Computed values

the aqueous cleavage of the Si-O bond of SiF3-OSi(CH3)3 (a cluster model of a silylated oxide or low-k film) by F⁻, 3 further explicit waters, etchant at 1 mol/L, associative path | ωB97M-V/SMD//B3LYP-D4 (remark: this method missed its lab check; the change with temperature is unreliable) | free energy of activation ΔG_act (80 °C, max. rise from reactants or any prior minimum) 50.3 kJ/mol | lg(k/s⁻¹) per bond from Eyring theory at 80 °C and c(etchant) = 1 mol/L 5.4
the gas-phase ion-pair formation e⁻ + MoCl4(OH) → MoCl4⁺ + OH⁻ + e⁻ | ωB97M-V//ωB97X-D3(BJ) (remark: not checked against measurements) | 0 K thermochemical limit for the reaction 9.66 eV
bare RuAl(110), surface Al atom (bonded to 6 Ru and 2 Al, and to Si of the adsorbate; 0.2 Å above the adsorbate-free surface's top heavy atom) beside reacted SiH3(NiPr2) (split into C6H15NSi (on Al and Ru) and 2 × H (on Ru)), coverage 1.00 per nm² | r2SCAN+rVV10 (remark: other products may be lower) | shortest Al-Ru bond distance 2.57 angstrom | largest bond length d(Al–Ru) 2.69 angstrom | length of the shortest aluminum–aluminum bond 2.97 angstrom | max. Al-Al bond distance 3.01 angstrom | surface–adsorbate Al–Si bond length 2.62 angstrom
bilayer GaSe (parallel orientation) at sliding coordinate 0.5 (0 = AbbA BccB, 1 = AbbA CaaC), sites lettered from the bottom, anions in capitals | optB86b-vdW (remark: not checked against measurements; sensitive to the choice of valence shells) | E_rel (reference: AbbA BccB stacking) 14.69 meV per unit cell | van der Waals gap (distance between facing atomic planes) 3.331 angstrom
one Zn atom on free-standing monolayer 1H-TaS2 with O in place of one S of the upper face | r2SCAN+rVV10 on rev-vdW-DF2 geometries (remark: this method missed its lab check; noisy, as this method makes the sheet falsely magnetic) | E_bind at the most favourable binding site, free-atom reference, positive when bound 1.18 eV | ETS (through-sheet penetration, free atom = 0) 2.03 eV | energy change from an adatom on the pristine sheet to the most stable site -0.26 eV | energy relative to an adatom on the pristine sheet at the transition state for passing through 2.96 eV
zinc-blende GaAs (F-43m), Te on As's site, charge +1, no free-carrier scattering, 1e20 defects/cm³, 300 K, relaxation-time approximation | r2SCAN + T-matrix and Boltzmann transport (remark: this method missed its lab check on dopants that give free carriers; the defect's scattering is probably a little low) | phonon frequency at 50% thermal conductivity accumulation 1.6 THz | phonon mean free path (MFP) at which cumulative κ reaches 50% of the total 170 nm
amorphous SiO₂ with 4.1 OH groups/nm², C atom (in C8H20HfN2; bonded to 2 H, N and C; one of 4 alike) of the adsorbed product of the step O-H* + O-Hf(NEt2)3* → (O)2Hf(NEt2)2* + HNEt2 (earlier: Hf(NEt2)4 binds at O-H and loses NEt2 as HNEt2), coverage 0.69 per nm² | HSE06 ΔSCF on r2SCAN+rVV10 geometries (remark: not checked against measurements; one small patch, and a learned potential made the glass; the surface is metastable, as it has a lower form; the product may have lower forms) | core-level C 1s binding-energy shift (relative to C bonded to 2 H, N and C in gaseous Hf(NEt2)4) -0.01 eV
W(N(CH3)2) adsorbed on Si-terminated tetragonal WSi2(112) | r2SCAN+rVV10//rev-vdW-DF2 (remark: the same calculation in rev-vdW-DF2 missed its lab check) | reaction energy to form it from solid tungsten and gaseous CH₄, NH₃ and H₂ 1.55 eV
amorphous sp²-bonded BN, reaction B-N + HF → B-F + H-N of one molecule with one B-N bond, at one 1.46 Å bond picked for a low transition state, with the attacked B bonded to 3 N, and the leaving N to 3 B at angles of 95° and 139° to the bond | rev-vdW-DF2 on r2SCAN+rVV10 geometries (remark: barely checked against measurements; the glass is a bond-switching model; probably about 0.2 eV too low, to judge by coupled cluster on molecules; the highest of 2 saddles) | TS energy (relative to the isolated molecule and bare glass) -0.53 eV
hydroxylated alpha-phase Al₂O₃ (0001) with 15.3 × 10¹⁴ bridging OH groups per cm², F atom (bonded to Sn; accepting 2 H bonds from O; one of 2 alike) of intact adsorbed SnF4, coverage 0.73 per nm² | PBEsol ΔSCF on r2SCAN+rVV10 geometries (remark: not checked against measurements; at best metastable, as a reacted form is lower; a bond of the surface opens) | F 1s XPS chemical shift referenced to the F atom bonded to Sn in the free SnF₄ molecule -4.48 eV
2H-moly disulfide, Mo-site Mn (Mn_Mo), with the pure elements as reservoirs | HSE06 (remark: a hybrid suits this metal reservoir poorly; not checked against measurements) | formation energy with the Fermi level at midgap 2.59 eV | most stable charge state with the Fermi level at midgap -1 e | defect formation energy at the valence band maximum (q = +1) 2.51 eV | defect formation energy at the valence band maximum (q = 0) 2.64 eV | defect formation energy at the valence band maximum (q = -1) 3.32 eV | defect formation energy at the valence band maximum (q = -2) 4.67 eV
the reaction SiH3* → SiH2* + H* on Si-terminated hexagonal MoSi2(10-11) | harmonic transition-state theory on r2SCAN+rVV10//rev-vdW-DF2 (remark: the same calculation in rev-vdW-DF2 missed its lab check on barriers) | decadic logarithm of the forward rate coefficient in s⁻¹ at 200 °C 12.7 | decadic logarithm of the forward rate coefficient in s⁻¹ at 300 °C 12.7 | decadic logarithm of the forward rate coefficient in s⁻¹ at 400 °C 12.7 | log10 of the site-normalized backward rate constant in s⁻¹ at unit coverages, 300 °C 8.4
dissociative ionization of gaseous In(NH₂) to In + NH₂⁺ + 2 e⁻ by electron impact | B2GP-PLYP-D3(BJ)//ωB97X-D3(BJ) (remark: not checked against measurements) | 0 K thermochemical limit for the reaction 14.14 eV
polar orthorhombic (Pca21) ZrO2 with Sb on 6.25% of the cation sites and compensating vacancies on 1.56% of the O sites, stress-free, one quasi-random Zr30Sb2O63 cell, single domain, axis 1 the long one and 3 along the polarization as counted from fluorite | r2SCAN+rVV10 (remark: not checked against measurements) | stiffness coefficient C11 345 GPa | stiffness coefficient C22 349 GPa | stiffness coefficient C33 344 GPa | stiffness coefficient C23 115 GPa | stiffness coefficient C13 104 GPa | stiffness coefficient C12 137 GPa
single Ag adatom on clean GaN(101̄0) | rev-vdW-DF2 (remark: the same calculation in r2SCAN+rVV10 missed its lab check on barriers) | lowest-barrier direction's hop activation energy 0.303 eV | ΔE_hop, second easiest direction 0.521 eV
germanium (Ge), P–N defect pair (P_Ge–N_Ge), at the measured lattice, charge 0, atom: N with 3 Ge at 1.94 Å, part of the defect | r2SCAN | QTAIM atomic charge of N in the ground state -1.38 e
reaction ScI₂(OH)(g) + e⁻ → ScI(OH)(g) + I⁻(g) | ωB97M-V//ωB97X-D3(BJ) (remark: not checked against measurements) | 0 K thermochemical limit for the reaction 0.69 eV
a-InGaZnO (In:Ga:Zn = 1:1:2), O atom (neighbours Zn at 1.96 Å (which has 4 O), Zn at 2.04 Å (4 O), In at 2.15 Å (6 O), In at 2.15 Å (5 O)), defect-free, quenched sample 6 | LAK ΔSCF on r2SCAN geometries (remark: not checked against measurements; a learned potential made the glass) | XPS chemical shift ΔEb of the O 1s level relative to its mean in the defect-free film 0.02 eV
HfO₂ in the polar orthorhombic Pca2_1 structure with Y replacing 12.5% and Ce replacing 6.25% of the cations, charge-balanced by vacancies on 3.12% of the O sites, stress-free, one quasi-random Hf26Y4Ce2O62 cell, single domain, axis 1 the long one and 3 along the polarization as counted from fluorite | r2SCAN+rVV10 (remark: not checked against measurements; the polar phase is strongly distorted) | stiffness coefficient C11 364 GPa | stiffness coefficient C22 411 GPa | stiffness coefficient C33 401 GPa | stiffness coefficient C23 138 GPa | stiffness coefficient C13 116 GPa | stiffness coefficient C12 136 GPa
ferroelectric orthorhombic hafnium(IV) oxide, C in an interstitial position (Cᵢ), with the pure elements as reservoirs | rev-vdW-DF2 with HSE06 band edges (remark: a lower state may be missing; not checked against measurements) | formation energy with the Fermi level at midgap 5.77 eV | most stable charge state with the Fermi level at midgap 2 e
clean Si(001)-(2×1) with rebonded SB steps, reaction H2O(g) → OH* + H* (dissociative adsorption) at the two atoms of the upper terrace's last dimer (bare Si and bare Si), 4.73 nm² cell | transition-state theory on r2SCAN+rVV10 (remark: this method missed its lab check on barriers; the steps were kept buckled, though a level form with spins is lower in some methods) | log rate (base 10, s⁻¹ per free site) with the gas at 1 Torr as the initial state, at 800 °C 4.6 | log rate (base 10, s⁻¹ per free site) with the gas at 1 Torr as the initial state, at 1000 °C 4.3 | log10 of the surface reaction rate constant in s⁻¹, starting from the adsorbed state, at 400 °C 9.9 | log10 of the surface reaction rate constant in s⁻¹, starting from the adsorbed state, at 600 °C 10.6 | log10 of the surface reaction rate constant in s⁻¹, starting from the adsorbed state, at 800 °C 11.0 | log10 of the surface reaction rate constant in s⁻¹, starting from the adsorbed state, at 1000 °C 11.3
InGaZnO₄ (amorphous, bare surface), surface Zn atom (bonded to 3 O, and to O of the adsorbate; 1.6 Å below the adsorbate-free surface's top heavy atom) beside intact adsorbed CoCp(CO)2, coverage 0.86 per nm² | r2SCAN ΔSCF on r2SCAN+rVV10 geometries (remark: its lab check passed, but had no case like this; one small patch, and a learned potential made the glass; a bond of the surface opens) | ΔEB(Zn 2p3/2) relative to the substrate line 0.21 eV | Zn 2p3/2 BE shift from the substrate line (initial-state part only) 0.02 eV | final-state contribution to the Zn 2p3/2 core-level shift relative to the substrate peak 0.19 eV
reaction Ru(CH3C(CH2)C(CH2)CH2)* → Ru* + CH3C(CH2)C(CH2)CH2* on Ru/Si-terminated CsCl-type RuSi(110) | harmonic transition-state theory on optB88-vdW//rev-vdW-DF2 (remark: the same calculation in rev-vdW-DF2 missed its lab check on barriers; a much lower path may exist; DFT didn't follow the whole path) | decadic logarithm of the forward rate coefficient in s⁻¹ at 200 °C -15.8 | decadic logarithm of the forward rate coefficient in s⁻¹ at 300 °C -10.6 | decadic logarithm of the forward rate coefficient in s⁻¹ at 400 °C -6.9 | log10 of the site-normalized backward rate constant in s⁻¹ at unit coverages, 300 °C 0.8
Mg/Ta co-substituted wurtzite GaN with cation-site fractions of 33.3% Mg and 16.7% Ta, stress-free, one quasi-random Ga24Mg16Ta8N48 cell | r2SCAN (remark: not checked against measurements) | lattice parameter a 3.306 angstrom | c-axis length 5.210 angstrom
the reaction W(CH3)Br* → W(CH3)* + Br* on W(110) | r2SCAN+rVV10//rev-vdW-DF2 (remark: this method puts whole depositions too far uphill) | ΔrE for separately adsorbed species 0.29 eV
(CH₃)₃CNH_ads → (CH₃)₃CN_ads + H_ads on silicon-terminated Mo₅Si₃(110) | rev-vdW-DF2 (remark: not checked against measurements) | ΔrE for separately adsorbed species -0.33 eV
thermal ALD, film: Al₃Ta, starting surface: Al₃Ta(110), Al-terminated, pulse sequence: TaF₅, Al(C₂H₅)₃, doses: 10 Pa for 2 s then 100 Pa for 10 s, with 5 s purges | a mean-field microkinetic model on r2SCAN+rVV10//rev-vdW-DF2 (worse than guessing on published processes) (remark: this model missed its lab check; the cycles deposit an excess of the co-reactant's metal, off the film's composition; the co-reactant alone keeps depositing its own metal; the outcome rests on a by-product's vapour pressure, which is very unsure) | net GPC (Al, 300 °C) 420 atoms/nm² | net GPC (Ta, 300 °C) 5.6 atoms/nm²
rutile TiO₂ codoped with 1 Ga_Ti and 1 Ta_Ti per 16 f.u., lowest arrangement found, stress-free, space group Fmmm, the ideal rutile cell's axes a ≤ b, single domain at 0 K and fixed strain | PBEsol (remark: the same calculation in r2SCAN+rVV10 missed its lab check; a very soft mode makes the permittivity uncertain along one axis; functionals disagree over twofold along one direction; its symmetry isn't settled; undoped rutile TiO2 comes out much too soft) | lower bound on the mean static permittivity 1100 | lower bound on the static permittivity along a 1100 | lower bound on the static permittivity along b 1100 | static permittivity parallel to the c axis 1950
gas-phase dissociative electron attachment e⁻ + Ta(allyl)Cl4 → TaCl4 + allyl⁻ | ωB97M-V//ωB97X-D3(BJ) (remark: not checked against measurements) | 0 K thermochemical limit for the reaction 1.36 eV
gaseous IrMeCl, name: chloro(methyl)iridium | ωB97M-V//ωB97X-D3(BJ) (remark: a ground state's spin is unsure; not a one-electron transition, so may not be a spectrum's first strong band) | ΔE for cation relaxation from the neutral equilibrium structure -0.22 eV
(100) surface of Si₀.₅Ge₀.₅ in the 2×1 reconstruction with one H at each end of every dimer, etch step (*GeH)(*Si)2SiF + HF(g) + H2O(g) → (*Si)2SiF2 + *GeH2 + H2O(g) (HF breaking the Si-Ge dimer bond, with H2O as the proton's relay), at the Si that starts bonded to F at 1.62, Si at 2.35, Si at 2.36 and Ge at 2.46 Å, whose 2.46 Å bond breaks, 1.22 nm² cell | transition-state theory on HSE06-D3(BJ)//r2SCAN+rVV10 (remark: r2SCAN+rVV10 missed its lab check on barriers; one random arrangement of the alloy) | log10 k (k in s⁻¹, reaction from the adsorbed state, 25 °C) -3.2 | log10 k (k in s⁻¹, reaction from the adsorbed state, 250 °C) 2.8 | log10 k (k in s⁻¹, reaction from the adsorbed state, 600 °C) 5.9
gaseous Mo(NtBu)2(NH2)2, name: diamidobis(tert-butylimido)molybdenum | ωB97M-V//ωB97X-D3(BJ) | N 2p contribution to the hole orbital after ionisation without geometry relaxation 88 % | C 2p contribution to the hole orbital after ionisation without geometry relaxation 5 % | rms radius of the orbital vacated by ionization without geometry relaxation 2.3 angstrom